DFT results

Task: estimate the B1WC result for RuHfBr6 in P-31m.
Answer: calculated min. direct gap 2.834 eV

Task: estimate the HSE06+D3 result for C2H4N2Te2 in P2_1/c.
Answer: calculated min. direct gap 1.917 eV